First-principles data

[HSE06 hybrid DFT] LiYTi2O6 in R3: formation energy = -3.23 eV per atom
[DFT (PBEsol)] Ti3Ir2NiIn2Si in Ama2: formation energy = -0.61 eV per atom
[AM05] RuW3C2N2 in P3m1 (remark: doubtful: it includes the strain energy of another functional's geometry): formation energy = -0.11 eV per atom
[DFT (PBEsol)] Zn4InGaO7 in P63/mmc: formation energy = -1.62 eV per atom
[DFT-LDA] Pb2HfNbO6 in Fm-3m: formation energy = -2.64 eV per atom
[PET-OMAD-S (machine-learned potential)] Ca4Cu8PbGeAs6 in I-42m: formation energy = -0.47 eV per atom
[DFT (PBEsol)] LaY2RhPd2In3 in Amm2: formation energy = -0.81 eV per atom
[rSCAN] RhGe2 in Fm-3m: formation energy = -0.27 eV per atom